Relaxed structures from a DFT study of the aqueous equilibrium [Zr(OH)4(H2O)2] + C4H4O4 ⇌ [Zr(C4H2O4)(OH)2(H2O)2] + 2 H2O; ligand, in any protonation state: maleate

They can include metastable forms and fragments. Learned potentials proposed many of the starting structures.

A dissolved species (4 C, 10 H, 9 O and 1 Zr atoms, singlet), relaxed in B3LYP-D4 in a continuum of water:
24
pbc="F F F"
Zr -1.693 0.937 -1.45
O 0.297 -1.233 0.768
C 0.575 -0.001 0.751
O -0.06 0.841 0.043
C 1.687 0.562 1.572
C 2.537 -0.054 2.416
C 2.673 -1.486 2.83
O 3.548 -1.793 3.634
O 1.866 -2.404 2.34
H 1.806 1.641 1.448
H 3.281 0.574 2.912
O -3.005 0.491 -2.861
O -2.96 1.395 0.027
O -1.065 2.724 -2.084
O 0.036 0.04 -2.752
O -1.721 -1.328 -0.951
H -2.728 1.699 0.916
H -0.433 3.332 -1.677
H 0.907 0.461 -2.667
H -2.563 -1.681 -0.624
H -3.339 -0.286 -3.329
H 0.197 -0.916 -2.693
H 1.189 -2.004 1.684
H -1.034 -1.51 -0.255

A dissolved species (4 C, 8 H, 8 O and 1 Zr atoms, singlet), relaxed in B3LYP-D4 in a continuum of water:
21
pbc="F F F"
Zr -1.074 0.213 0.617
O -0.779 -0.909 -1.097
C -0.441 -0.886 -2.356
O -1.183 -1.325 -3.24
C 0.893 -0.337 -2.744
C 1.849 0.184 -1.953
C 1.823 0.321 -0.461
O 0.847 0.989 0.065
O 2.726 -0.203 0.202
H 1.095 -0.411 -3.815
H 2.796 0.485 -2.414
O -2.202 1.639 -0.14
O 0.408 -1.283 1.657
O -2.434 -0.875 1.55
O -0.672 1.444 2.491
H 0.25 1.665 2.702
H -2.429 -1.656 2.119
H 0.257 -1.547 2.578
H -2.012 2.437 -0.654
H -1.082 1.15 3.323
H 1.363 -1.095 1.569

A dissolved species (4 C, 10 H, 9 O and 1 Zr atoms, singlet), relaxed in B3LYP-D4 in a continuum of water:
24
pbc="F F F"
Zr 0.272 -0.553 0.688
O -1.257 -0.214 -0.785
C -1.484 0.365 -1.919
O -2.624 0.473 -2.393
C -0.344 0.949 -2.696
C 0.889 0.443 -2.875
C 1.456 -0.839 -2.344
O 1.225 -1.177 -1.119
O 2.152 -1.525 -3.107
H -0.62 1.84 -3.268
H 1.551 0.949 -3.585
O 0.375 -0.216 3.103
O 0.061 -2.458 1.181
O 2.158 0.002 1.146
O -2.014 -0.406 1.813
O -0.096 1.743 0.824
H 1.302 -0.237 3.391
H -0.086 -0.876 3.646
H -0.361 -2.899 1.932
H 2.833 0.192 0.477
H -2.094 0.304 2.47
H -2.622 -0.162 1.095
H 0.338 2.234 1.542
H -1.011 2.067 0.784

A dissolved species (4 C, 14 H, 11 O and 1 Zr atoms, singlet), relaxed in B3LYP-D4 in a continuum of water:
30
pbc="F F F"
Zr 1.29 0.211 0.166
O -0.84 0.71 0.087
C -1.702 1.226 -0.711
O -1.471 2.248 -1.4
C -3.017 0.541 -0.813
C -3.231 -0.702 -0.347
C -2.209 -1.555 0.362
O -1.441 -2.259 -0.362
O -2.202 -1.542 1.619
H -3.807 1.08 -1.341
H -4.213 -1.168 -0.483
O 0.249 -0.674 -1.865
O 1.181 1.93 -1.405
O 2.71 0.094 1.629
O 1.125 -2.081 0.368
O 1.231 2.281 1.261
O 0.194 -0.32 2.202
O 2.838 -0.17 -1.092
H -0.47 -1.289 -1.59
H 0.889 -1.213 -2.356
H 1.737 2.7 -1.205
H 0.24 2.261 -1.46
H 3.63 -0.023 1.355
H 0.175 -2.35 0.206
H 1.646 -2.548 -0.305
H 1.418 2.211 2.212
H 0.396 2.771 1.185
H 0.738 -0.889 2.767
H -0.673 -0.785 2.088
H 3.586 -0.695 -0.772

A dissolved species with 12 outer waters (4 C, 32 H, 20 O and 1 Zr atoms, singlet), relaxed in B3LYP-D4 in a continuum of water:
57
pbc="F F F"
Zr -0.024 0.939 -0.99
O 0.338 -0.361 -2.56
C 1.059 -0.85 -3.513
O 0.656 -1.791 -4.216
C 2.42 -0.304 -3.812
C 3.251 0.477 -3.097
C 3.086 1.098 -1.746
O 1.952 1.595 -1.412
O 4.082 1.147 -0.998
H 2.807 -0.686 -4.76
H 4.246 0.651 -3.519
O -0.977 2.376 -1.899
O 1.127 -0.615 0.345
O -1.666 0.022 -0.215
O 0.247 2.073 0.929
H 1.173 1.972 1.258
H -1.656 -0.346 0.681
H 0.584 -0.998 1.102
H -1.849 2.826 -1.777
H -0.345 1.748 1.675
H 1.866 -0.142 0.797
O -2.645 -2.576 1.685
H -3.007 -3.405 2.034
H -2.611 -2.682 0.698
O -3.468 3.426 -1.475
H -3.796 2.647 -0.963
H -3.477 4.165 -0.848
O 1.957 -2.937 -0.919
H 2.279 -3.517 -0.213
H 1.709 -2.098 -0.465
O -1.218 1.077 2.899
H -1.208 1.534 3.772
H -2.147 0.766 2.747
O -3.676 -0.042 2.425
H -3.398 -0.953 2.179
H -3.981 0.357 1.583
O -0.213 -1.479 2.448
H -1.041 -1.965 2.226
H -0.52 -0.596 2.759
O -2.48 -2.487 -1.033
H -1.714 -2.938 -1.466
H -2.187 -1.554 -0.921
O -1.176 2.352 5.345
H -0.721 1.83 6.025
H -0.691 3.192 5.319
O 2.834 1.237 1.478
H 3.434 1.334 0.701
H 3.4 1.177 2.261
O -0.327 -3.667 -2.301
H -0.176 -3.088 -3.076
H 0.469 -3.492 -1.744
O 6.58 0.17 -1.738
H 5.698 0.52 -1.478
H 7.19 0.53 -1.077
O -4.113 1.093 -0.16
H -4.72 0.557 -0.693
H -3.213 0.682 -0.287

A dissolved species with 12 outer waters (4 C, 32 H, 20 O and 1 Zr atoms, singlet), relaxed in B3LYP-D4 in a continuum of water:
57
pbc="F F F"
Zr -0.081 0.911 -0.065
O -0.038 -0.3 -1.796
C 0.129 -0.164 -3.079
O -0.703 -0.586 -3.894
C 1.373 0.481 -3.585
C 2.488 0.783 -2.896
C 2.79 0.559 -1.442
O 2.013 1.071 -0.559
O 3.818 -0.081 -1.16
H 1.37 0.656 -4.664
H 3.342 1.179 -3.455
O -0.6 2.634 -0.9
O 0.592 -0.935 1.091
O -1.908 0.402 0.552
O 0.539 1.932 1.802
H 1.445 1.708 2.173
H -2.273 -0.436 0.918
H 0.145 -1.054 1.977
H -1.338 3.237 -0.638
H -0.103 1.858 2.562
H 1.565 -1.051 1.226
O 3.296 -1.022 1.357
H 3.616 -0.729 0.465
H 3.826 -1.794 1.605
O 0.424 -4.417 -3.215
H 0.345 -5.304 -2.833
H 0.879 -3.879 -2.522
O -1.287 1.597 3.727
H -2.09 1.913 3.242
H -1.243 2.107 4.55
O -0.798 -1.163 3.368
H -1.599 -1.497 2.905
H -1.003 -0.227 3.58
O -1.927 -2.951 -2.945
H -1.623 -2.062 -3.232
H -1.158 -3.534 -3.147
O 1.608 -2.704 -1.411
H 1.783 -2.951 -0.491
H 1.062 -1.897 -1.351
O 2.931 1.311 2.754
H 3.142 0.435 2.348
H 2.917 1.155 3.71
O 1.233 4.146 -2.268
H 0.584 3.596 -1.764
H 1.454 4.872 -1.666
O -3.202 2.292 1.917
H -2.803 1.563 1.36
H -4.132 2.052 2.045
O -2.678 4.203 -0.009
H -2.934 3.616 0.742
H -2.358 5.019 0.405
O -1.549 -3.427 -0.266
H -0.612 -3.203 -0.148
H -1.742 -3.179 -1.206
O -2.79 -1.973 1.618
H -2.408 -2.566 0.915
H -3.728 -2.2 1.693

A dissolved species with 12 outer waters (4 C, 34 H, 21 O and 1 Zr atoms, singlet), relaxed in B3LYP-D4 in a continuum of water:
60
pbc="F F F"
Zr 0.195 0.821 -0.241
O 2.666 -1.912 0.239
C 2.31 -1.239 1.252
O 1.45 -0.311 1.196
C 2.885 -1.5 2.604
C 3.838 -2.373 2.984
C 4.641 -3.365 2.207
O 5.475 -4.047 2.803
O 4.467 -3.51 0.915
H 2.452 -0.868 3.382
H 4.104 -2.386 4.044
O -0.801 1.411 -1.932
O -1.198 1.29 1.172
O 1.323 2.399 -0.04
O 1.481 -0.359 -1.681
O -0.997 -1.166 -0.271
H -1.094 2.101 1.717
H 1.566 3.075 0.635
H 1.058 -0.706 -2.519
H -1.649 -1.255 0.482
H -1.347 0.719 -2.357
H 1.99 -1.078 -1.245
H 3.737 -2.88 0.558
H -0.51 -2.031 -0.363
O -2.991 2.499 -0.652
H -2.633 2.038 0.14
H -2.252 2.332 -1.285
O -2.349 -0.944 -2.709
H -1.974 -1.146 -1.824
H -3.187 -0.471 -2.511
O -0.942 3.772 2.467
H -1.483 4.278 1.806
H -1.351 3.941 3.329
O -4.542 0.511 -1.734
H -4.067 1.302 -1.371
H -5.263 0.86 -2.28
O -2.669 -0.906 1.778
H -2.276 0 1.722
H -3.576 -0.835 1.394
O 0.381 -3.45 -0.543
H 1.273 -3.094 -0.365
H 0.402 -3.725 -1.473
O 1.699 4.279 1.923
H 2.26 3.97 2.651
H 0.772 4.152 2.24
O -2.318 4.955 0.439
H -3.114 5.46 0.664
H -2.646 4.141 -0.014
O -5.164 -0.835 0.585
H -5.023 -0.345 -0.262
H -5.825 -0.316 1.068
O 0.596 1.776 -4.236
H 0.05 2.286 -4.852
H 0.097 1.784 -3.378
O 0.244 -0.987 -3.97
H -0.693 -1.026 -3.691
H 0.359 -0.059 -4.279
O 7.021 -5.891 1.376
H 6.687 -5.9 0.467
H 6.453 -5.235 1.839

A dissolved species with 12 outer waters (4 C, 34 H, 21 O and 1 Zr atoms, singlet), relaxed in B3LYP-D4 in a continuum of water:
60
pbc="F F F"
Zr -0.623 1.796 -0.607
O 0.23 -0.121 2.414
C 0.878 0.932 2.171
O 0.586 1.72 1.216
C 2.049 1.337 3.004
C 2.751 0.616 3.9
C 2.611 -0.803 4.343
O 3.471 -1.283 5.082
O 1.594 -1.535 3.947
H 2.38 2.362 2.817
H 3.599 1.107 4.381
O -1.689 1.214 -2.223
O -2.126 2.648 0.434
O 0.198 3.438 -1.41
O 1.188 0.62 -1.383
O -1.227 -0.298 0.182
H -2.088 3.057 1.309
H -0.39 4.092 -1.858
H 1.551 1.068 -2.192
H -2.205 -0.514 0.108
H -2.003 0.302 -2.414
H 0.972 -0.319 -1.616
H 0.949 -0.998 3.347
H -0.912 -0.417 1.109
O -3.767 -0.803 -0.371
H -3.513 -1.079 -1.275
H -4.125 0.115 -0.468
O 3.891 -5.133 3.182
H 3.728 -4.782 4.094
H 3.427 -5.984 3.152
O -4.578 1.843 -0.46
H -4.521 2.206 -1.366
H -3.736 2.164 -0.049
O 0.105 -1.858 -1.644
H -0.376 -1.482 -0.874
H 0.568 -2.664 -1.3
O 1.413 -4.031 -0.625
H 0.801 -4.745 -0.391
H 1.839 -3.763 0.23
O -0.528 1.647 -4.686
H -0.966 2.413 -5.086
H -0.97 1.531 -3.808
O -2.4 -1.431 -2.765
H -2.571 -1.684 -3.684
H -1.509 -1.785 -2.541
O -3.554 3.024 -2.908
H -3.874 2.856 -3.807
H -2.88 2.314 -2.728
O 3.487 -3.998 5.647
H 2.629 -4.244 6.026
H 3.417 -3.03 5.47
O 2.689 -3.211 1.634
H 2.203 -2.688 2.293
H 3.118 -3.931 2.16
O 1.83 2.34 -3.379
H 1.37 2.917 -2.723
H 1.096 2.103 -3.993
O -1.682 5.067 -2.659
H -1.418 5.368 -3.541
H -2.388 4.396 -2.817

A dissolved species with 12 outer waters (4 C, 38 H, 23 O and 1 Zr atoms, singlet), relaxed in B3LYP-D4 in a continuum of water:
66
pbc="F F F"
Zr 0.198 0.306 -0.159
O -1.978 0.51 -0.212
C -2.931 1.055 -0.872
O -2.908 2.257 -1.237
C -4.104 0.206 -1.203
C -4.138 -1.122 -1.003
C -3.028 -1.958 -0.419
O -2.169 -2.422 -1.22
O -3.052 -2.176 0.824
H -4.955 0.719 -1.655
H -5.034 -1.685 -1.288
O -0.665 -0.344 -2.315
O -0.145 2.206 -1.459
O 1.705 -0.056 1.298
O 0.36 -1.962 -0.361
O 0.058 2.084 1.245
O -0.821 -0.649 1.715
O 1.867 0.52 -1.304
H -1.3 -1.081 -2.184
H -0.023 -0.655 -2.996
H 0.409 2.97 -1.179
H -1.087 2.49 -1.419
H 2.53 0.391 1.059
H -0.53 -2.332 -0.592
H 0.976 -2.277 -1.075
H 0.265 1.879 2.193
H -0.756 2.675 1.213
H -0.316 -1.296 2.265
H -1.655 -1.108 1.482
H 2.643 -0.041 -1.099
O 1.18 -1.087 -4.23
H 1.632 -0.202 -4.253
H 0.906 -1.288 -5.137
O 2.644 -2.5 1.727
H 2.321 -3.052 0.998
H 2.272 -1.59 1.531
O 1.083 1.196 3.589
H 0.564 0.596 4.171
H 1.408 0.609 2.856
O 4.016 -1.364 -0.895
H 3.899 -1.67 0.021
H 3.428 -1.955 -1.417
O 2.072 -2.755 -2.291
H 2.099 -3.687 -2.553
H 1.799 -2.245 -3.094
O 1.401 4.094 -0.184
H 1.265 3.452 0.543
H 2.36 4.186 -0.292
O -0.239 -0.722 5.163
H -0.093 -1.462 4.53
H -1.201 -0.603 5.188
O -2.031 3.693 1.04
H -1.611 4.541 0.76
H -2.42 3.318 0.221
O 0.303 -2.646 3.258
H 1.18 -2.725 2.817
H -0.298 -3.284 2.799
O -1.51 -4.175 1.882
H -2.049 -3.47 1.438
H -1.088 -4.66 1.157
O -0.622 5.929 0.209
H -0.42 6.554 0.921
H 0.205 5.411 0.078
O 2.306 1.316 -3.781
H 2.123 1.101 -2.818
H 1.702 2.043 -3.997

A dissolved species with 12 outer waters (4 C, 38 H, 23 O and 1 Zr atoms, singlet), relaxed in B3LYP-D4 in a continuum of water:
66
pbc="F F F"
Zr 0.216 0.23 0.04
O -1.948 0.31 0.094
C -2.939 0.623 -0.66
O -2.909 1.572 -1.475
C -4.165 -0.209 -0.533
C -4.247 -1.294 0.254
C -3.146 -1.819 1.139
O -2.414 -2.743 0.689
O -3.045 -1.333 2.301
H -5.017 0.094 -1.147
H -5.175 -1.876 0.278
O -0.679 -0.759 -1.952
O -0.238 1.836 -1.551
O 1.88 0.313 1.386
O 0.275 -2.01 0.292
O 0.021 2.26 1.083
O -0.537 -0.272 2.177
O 1.829 0.095 -1.228
H -1.261 -1.558 -1.915
H -0.008 -0.974 -2.634
H 0.192 2.724 -1.426
H -1.226 1.954 -1.594
H 2.643 0.669 0.908
H -0.621 -2.37 0.491
H 0.629 -2.499 -0.505
H 0.407 2.253 1.982
H -0.912 2.613 1.191
H 0.043 -0.648 2.882
H -1.426 -0.682 2.284
H 2.523 -0.54 -0.969
O 1.055 -1.099 4.258
H 1.337 -0.168 4.349
H 1.779 -1.522 3.753
O 1.529 -3.19 -1.769
H 2.386 -2.9 -1.378
H 1.415 -2.613 -2.551
O 1.143 -1.361 -4.003
H 1.152 -0.38 -4.152
H 0.672 -1.731 -4.766
O -2.446 3.159 1.465
H -2.962 2.458 1.94
H -2.453 3.925 2.058
O 3.025 2.176 -2.349
H 2.639 1.373 -1.885
H 3.985 2.12 -2.242
O 1.467 1.709 3.562
H 2.221 2.283 3.763
H 1.746 1.163 2.766
O 1.273 4.058 -1.453
H 1.473 4.335 -0.546
H 2.039 3.496 -1.729
O 3.662 -2.065 -0.452
H 3.534 -2.123 0.524
H 4.604 -2.228 -0.606
O 0.966 1.377 -4.133
H 0.41 1.482 -3.332
H 1.832 1.712 -3.825
O -2.251 -2.99 -1.977
H -2.385 -3.001 -0.993
H -1.677 -3.749 -2.162
O 3.025 -1.89 2.274
H 3.845 -1.602 2.704
H 2.585 -1.044 1.955
O -3.902 1.233 2.752
H -3.619 0.298 2.585
H -3.85 1.341 3.714

A dissolved species with 12 outer waters (4 C, 36 H, 22 O and 1 Zr atoms, singlet), relaxed in B3LYP-D4 in a continuum of water:
63
pbc="F F F"
Zr -0.103 0.163 -0.187
O 1.359 -2.269 2.214
C 1.732 -1.063 2.306
O 1.303 -0.141 1.554
C 2.729 -0.638 3.336
C 3.373 -1.365 4.27
C 3.324 -2.821 4.609
O 4.026 -3.244 5.525
O 2.541 -3.637 3.938
H 2.951 0.431 3.3
H 4.069 -0.828 4.919
O -0.965 -0.498 -1.959
O -1.406 0.472 1.326
O 1.157 1.789 -0.434
O 1.748 -0.949 -1.041
O -0.428 -2.072 0.269
H -1.359 -0.059 2.151
H 2.104 1.654 -0.268
H 1.624 -1.402 -1.888
H -1.369 -2.382 0.434
H -0.684 -1.378 -2.279
H 2.587 -0.409 -1.114
H 2.017 -3.142 3.205
H 0.142 -2.344 1.034
O -1.512 1.868 -0.932
H -1.487 1.988 -1.906
H -1.257 2.741 -0.538
O -4.11 -1.604 2.605
H -4.961 -1.786 3.03
H -4.247 -0.813 2.017
O -0.193 -3.271 -2.248
H -0.129 -3.029 -1.299
H 0.708 -3.514 -2.508
O -4.065 0.461 0.861
H -4.087 0.006 -0.007
H -3.089 0.562 1.026
O -0.282 4.033 0.179
H -0.115 4.626 -0.588
H 0.412 3.336 0.091
O 3.859 0.646 -1.131
H 4.739 0.255 -1.021
H 3.866 1.091 -2.019
O 1.153 2.868 -2.917
H 0.39 2.44 -3.362
H 1.138 2.478 -1.999
O -1.591 -1.132 3.627
H -2.534 -1.325 3.419
H -1.615 -0.617 4.447
O 3.639 1.929 -3.52
H 3.601 1.316 -4.269
H 2.713 2.269 -3.412
O -2.931 -2.906 0.441
H -3.384 -2.578 1.249
H -3.275 -2.332 -0.282
O -1.146 1.505 -3.679
H -1.854 1.439 -4.336
H -1.101 0.628 -3.206
O -3.584 -1.03 -1.496
H -2.647 -0.792 -1.736
H -4.046 -1.191 -2.331
O 0.35 5.399 -2.195
H 0.635 4.523 -2.56
H -0.43 5.646 -2.715

A dissolved species with 12 outer waters (4 C, 36 H, 22 O and 1 Zr atoms, singlet), relaxed in B3LYP-D4 in a continuum of water:
63
pbc="F F F"
Zr -1.24 0.636 -0.099
O 0.149 -1.583 2.544
C 0.756 -0.497 2.307
O 0.376 0.333 1.433
C 1.986 -0.114 3.063
C 2.684 -0.801 3.988
C 2.482 -2.162 4.573
O 3.283 -2.588 5.399
O 1.452 -2.895 4.201
H 2.36 0.877 2.795
H 3.57 -0.315 4.404
O -2.299 -0.05 -1.731
O -2.389 0.78 1.594
O -0.136 2.356 -0.392
O 0.457 -0.284 -1.321
O -1.343 -1.638 0.352
H -2.1 0.3 2.384
H 0.802 2.366 -0.095
H 0.769 0.347 -2.009
H -2.279 -1.995 0.359
H -2.014 -0.892 -2.114
H 1.255 -0.682 -0.869
H 0.852 -2.409 3.51
H -0.956 -1.791 1.251
O -2.862 2.247 -0.594
H -3.045 2.336 -1.556
H -2.599 3.148 -0.281
O -1.565 4.489 0.268
H -1.484 5.184 -0.404
H -0.88 3.803 0.025
O 3.491 1.611 -2.271
H 4.085 2.218 -2.737
H 2.592 1.76 -2.662
O -3.866 -2.504 0.373
H -4.341 -1.663 0.603
H -4.163 -2.728 -0.522
O -3.088 1.85 -3.344
H -2.831 1.005 -2.865
H -3.961 1.686 -3.732
O -4.899 -0.109 1.165
H -5.279 0.415 0.443
H -3.998 0.287 1.323
O 2.617 2.437 0.251
H 2.909 3.347 0.404
H 3.018 2.186 -0.613
O 2.479 -1.602 -0.204
H 3.142 -1.555 -0.932
H 1.976 -2.436 -0.334
O 0.896 1.913 -2.924
H 0.284 2.048 -3.69
H 0.436 2.274 -2.13
O -0.912 2.241 -4.954
H -1.755 2.147 -4.444
H -0.928 3.143 -5.307
O 4.184 -1.064 -2.304
H 5.134 -1.131 -2.124
H 3.996 -0.094 -2.333
O 0.54 -3.601 -0.514
H 0.43 -3.865 -1.44
H -0.172 -2.946 -0.352
O 0.852 -5.453 5.339
H 0.04 -5.741 4.897
H 1.048 -4.58 4.944
